crystal & space group & case & theory & remark & result \\
\hline
non-crystalline Si$_3$N$_4$ with 4.3 surface NH$_2$ and 4.3 surface NH per square nanometer & - & tricarbonyl(trimethylenemethane)ruthenium adsorbed on a full inhibitor layer of benzenethiol (bound by PhSH + NH2* → C6H5S* + NH3; 3.4 per nm²), lateral cell area: 1.16 nm² & r2SCAN+rVV10 & not checked against measurements; one patch of a glass that a learned potential made; the slab has a lower form & adsorption energy of the intact molecule, negative when bound -0.50 eV \\
NiCp2 adsorbed on Ru(0001), with a quarter layer of O in hcp hollows (2×2) & - & molecular adsorbate, areal density 0.99 nm⁻² & rev-vdW-DF2 & partly dissociated, with a bond stretched by over 18% & shortest Ni-O bond length between adsorbate and surface 1.91 angstrom \\
gaseous [MoI4]2 & - & - & ωB97M(2)//PBE0-D3(BJ) & a ground state's spin is unsure & energy of the broken-symmetry singlet relative to the quintet 0.5 kJ/mol \\
Ba$_5$Pb$_3$ & I4/mcm & crystal structure from r2SCAN & HSE06 & the structure isn't fully relaxed; its Fermi surface is small, so slight doping could change this greatly & ρλ along the a axis at constant λ 179 ×10⁻¹⁶ Ω m²; product of bulk resistivity and electron mean free path for current along c, with constant mean free path 384 ×10⁻¹⁶ Ω m²; ρλ product (constant mean free path, from the direction-averaged conductivity) 217 ×10⁻¹⁶ Ω m² \\
V_O near the orthorhombic Hf$_{0.5}$Zr$_{0.5}$O$_2$(100)/amorphous SiO$_2$ interface & - & 1.8 Å into the orthorhombic Hf0.5Zr0.5O2 from interface 1, total charge +1, reaction: H in the O vacancy → the vacancy + H on a nearby anion & HISS + transition-state theory with a kT/h prefactor & one path at one site in one model; not checked against measurements & decadic logarithm of the forward rate constant in 1/s, corrected for zero-point energy, at 125 °C -28.1; decadic logarithm of the forward rate constant in 1/s, corrected for zero-point energy, at 400 °C -11.1; decadic logarithm of the ZPVE-corrected rate constant of the reverse reaction in s⁻¹ at 125 °C 9.4; decadic logarithm of the ZPVE-corrected rate constant of the reverse reaction in s⁻¹ at 400 °C 11.1 \\
tungsten & Im-3m & freestanding 0.67 nm thick membrane with (110) surface orientation, made, slab of 3 atomic layers, ordered O adlayer (7 atoms/nm²) on the top surface, 300 K, transport along [1-1-1] & PBEsol + non-self-consistent spin-orbit coupling on rescaled r2SCAN geometries & not checked against measurements & ballistic conductance per unit width at E − E$_F$ = -0.2 eV 7.82 G₀/nm; ballistic conductance per unit width at E − E$_F$ = -0.1 eV 7.49 G₀/nm; ballistic conductance per unit width at E − E$_F$ = +0.1 eV 8.34 G₀/nm; ballistic conductance per unit width at E − E$_F$ = +0.2 eV 8.86 G₀/nm \\
Si-terminated MoSi$_2$(10-11) slab (hexagonal bulk structure) with O$_2$ adsorbed & - & - & detailed balance with unit sticking on RPBE//rev-vdW-DF2 & the same calculation in rev-vdW-DF2 missed its lab check on binding energies & common logarithm of the desorption rate coefficient k$_{des}$ in s⁻¹ at 200 °C -6.6; common logarithm of the desorption rate coefficient k$_{des}$ in s⁻¹ at 300 °C -2.6; common logarithm of the desorption rate coefficient k$_{des}$ in s⁻¹ at 400 °C 0.1 \\
clean Pt(111) & - & reaction Si(nPr)(OMe)3 → Si(nPr)(OMe)2* + OMe* (Si(nPr)(OMe)3 = trimethoxy(propyl)silane), 10 Pa gas pressure, 1.07 nm² cell & transition-state theory on r2SCAN+rVV10 & this method missed its lab check on sticking probabilities; its electronic state is in doubt & log₁₀ of the Arrhenius prefactor for the surface reaction starting from the adsorbed state, in s⁻¹, at 250 °C 10.7; log10 of the surface reaction rate constant relative to the adsorbed state, k in s⁻¹, T = 250 °C 4.1 \\
isolated neutral Na–Te atom pair & - & lowest-energy state found, with respect to the isolated atoms & scalar-relativistic ωB97M-V & not checked against measurements & interaction energy ΔE$_{int}$ at 2.2 Å -0.791 eV; interaction energy ΔE$_{int}$ at 2.4 Å -1.725 eV \\
wurtzite ZnO doped with 25% Cd on the cation sites & - & (0001) growth plane, +3% biaxial strain, disorder represented by a single quasi-random Zn$_{36}$Cd$_{12}$O$_{48}$ supercell & LDA & the same calculation in r2SCAN+rVV10 missed its lab check; the gap is narrow, which makes responses unsure & high-frequency dielectric constant perpendicular to the c axis 6.40; extraordinary component of the high-frequency dielectric tensor, E ∥ c 6.00 \\
ligand-exchange pathway from WOF$_4$ + SiH$_2$Cl$_2$ to WOClF$_3$ + SiH$_2$ClF in the gas phase & - & - & ωB97M-V//ωB97X-D3(BJ) & not checked against measurements; part of the path wasn't followed, so the barrier may be higher & H(TS) − H(separated reactants) at 298 K on the singlet (S = 0) surface 45.5 kJ/mol \\
second intermediate in the aqueous cleavage of the Si-C bond of SiF3-CH3 (a cluster model of a low-k organosilicate) by HF2⁻ & - & 3 further explicit waters, etchant at 1 mol/L, associative path; at this point: adduct & B3LYP-D4/C-PCM & - & Si–C_LG distance (LG: leaving group) 1.908 angstrom \\
gaseous Si(OMe)3(OEt) & - & - & PBE0-D3(BJ) & - & dipole moment of the molecule, μ 0.21 D; HOMO eigenvalue -8.05 eV; calculated H-L gap 7.92 eV; vibrational zero-point energy 526.6 kJ/mol; standard molar entropy at 298 K 508 J/(mol K); calculated harmonic wavenumber of the strongest IR absorption band 1153 1/cm \\
dried a-SiO$_2$ slab with a free OH coverage of 1.4 nm⁻² and strained Si exposed at the surface & - & Cl atom (bonded to Al; one of 3 alike) of intact adsorbed AlCl3, adsorbed at a surface density of 0.69 × 10¹⁴ per cm² & HSE06 ΔSCF on r2SCAN+rVV10 geometries & not checked against measurements; one small patch, and a learned potential made the glass; the surface is metastable, as it has a lower form; at best metastable, as a reacted form is lower & ΔE$_B$(Cl 2p3/2) relative to Al-bonded Cl in AlCl$_3$ gas -1.91 eV \\
single Ag atom on free-standing ML 1H-WS$_2$ with an in-plane S divacancy, both vacancies in the top face at adjacent sites & - & relaxed adsorption geometry, approach from above & r2SCAN+rVV10 & - & Bader partial charge of silver 0.10 e; Hirshfeld spin moment of Ag 0.05 Bohr magnetons; total magnetic moment 1 Bohr magnetons; nearest-neighbor Ag–W distance 2.78 angstrom \\
gaseous TiF & - & name: titanium monofluoride & ωB97M-V//ωB97X-D3(BJ) & - & Ti 4s character of the added electron's orbital in the geometry-optimised anion 80 %; proportion of the additional electron's orbital in the relaxed negative ion not described by the free atoms' occupied shells 16 %; RMS radius of the excess-electron orbital in the relaxed anion 2.6 angstrom \\
IGZO & P2/m & H$_\text{i}$-F$_\text{i}$, Ga and Zn ordered in rows, charge 0, C1 symmetry, local vibrational mode: the 3rd highest of 6, a bend or wag of H across its bond to O & HSE06 at r2SCAN's lattice & - & harmonic wavenumber for a supercell of 84 lattice sites with single-k-point sampling 845 1/cm \\
Si$_2$N$_2$O in non-crystalline form & - & one H2O molecule, single-cell bottleneck in a ring containing 6 silicon, 3 nitrogen and 3 oxygen atoms, center-to-nearest-atom distance 1.4 Å in the pristine glass, closest approach 1.47 Å between H and O & r2SCAN on r2SCAN+rVV10 geometries & not checked against measurements; a learned potential made the glass; for the intact gas, which may also react with the glass & E$_{TS}$ − E$_{gas}$ for permeation (TS: highest point of the easiest path through the glass, gas: free-gas reference state) 4.63 eV; diffusion barrier (highest point on the lowest-barrier path through the glass, relative to the lowest-energy site) 5.03 eV \\
amorphous In-Ga-Zn-O (In:Ga:Zn = 4:2:3) & - & O atom (neighbours Zn at 2.02 Å (which has 5 O), Zn at 2.04 Å (4 O), In at 2.17 Å (6 O), In at 2.21 Å (5 O)), defect-free, melt-quenched sample 3, broadened by 1 eV, energy scale aligned to the experimental peak of ZnO & r2SCAN with a full core hole & such values missed their lab check; a learned potential made the glass & O K-edge onset energy (σ = 0.25 Mb) 531.73 eV; O K-edge absorption centroid position in the 528–548 eV window 538.43 eV; oxygen K-edge absorption peak energy (1st of 4 peaks) 533.5 eV; E$_{peak}$ (O K-edge XAS, 2nd of 4 peaks) 537.0 eV; O K-edge XANES peak position (peak 3 of 4) 539.0 eV; position of the 4th of 4 absorption peaks at the O K edge 542.0 eV \\
gaseous NbMe3⁻ & - & quartet, anion of: trimethylniobium & r2SCAN-D4//ωB97X-D3(BJ) & the doublet is spin-contaminated, so the true gap may differ much & doublet-state electronic energy with respect to the quartet state 0.34 eV \\
gaseous Ni(SiHCl2)Cp & - & - & PBE0-D3(BJ)//ωB97X-D3(BJ) & a ground state's spin is unsure & ΔE(singlet → triplet) -2.3 kJ/mol \\
a-Ta$_2$O$_5$ (4.7 OH/nm²) & - & HfCl4 adsorbed on a full inhibitor layer of trimethoxy(propyl)silane (bound by Si(nPr)(OMe)3 + H* → SiC5H13O2* + CH4O; 1.6 per nm²), less one molecule per cell,, lateral cell area: 1.27 nm² & transition-state theory on rev-vdW-DF2//r2SCAN+rVV10 & not checked against measurements; one patch of a glass that a learned potential made; the slab has a lower form; with estimated vibrations & Arrhenius activation energy for molecular desorption (250 °C) 1.51 eV; log10 of the molecular desorption rate constant in s⁻¹ at 150 °C 0.7; log10 of the molecular desorption rate constant in s⁻¹ at 250 °C 4.1; log10 of the molecular desorption rate constant in s⁻¹ at 350 °C 6.5 \\
acetylacetone (enol) adsorbed on a free monolayer of WS2 & - & molecular adsorbate, areal density 0.72 nm⁻² & r2SCAN+rVV10 & not checked against measurements & adsorbate binding energy E$_b$ (more negative = stronger binding) -0.54 eV \\
(2×1)-reconstructed Si(100) surface with each dimer atom capped by one H & - & F atom (bonded to Si of the surface; one of 2 alike) of reacted XeF2 (split into Xe (with no bond to the surface) and 2 × F (on Si)), adsorbed at a surface density of 0.85 × 10¹⁴ per cm² & r2SCAN on r2SCAN+rVV10 geometries & other products may be lower & ground-state partial charge on F from Bader analysis -0.88 e; Bader charge on F in the core-hole state, including the charge of the hole -0.07 e; Bader electron gain ΔN of the adsorbate in response to core ionization (overestimates the transferred charge) 0.17 \\